Computed values

Q: What does r2SCAN give for monoclinic Mn5Fe5Ga2 [C2/m, monoclinic]?
A: The on-site magnetic moment m_Ga is -0.13 μB.

Task: estimate the r2SCAN+rVV10 result for C8H8N6NiS2 [P21/c].
Answer: on-site magnetic moment m_Ni 1.57 μB

Q: What does r2SCAN give for La4Co2In5 [P2/m]?
A: The on-site magnetic moment m_Co is 1.50 μB.

Q: What does r2SCAN give for VPd14Ag [P4/mmm]?
A: The on-site magnetic moment m_V is -1.63 μB.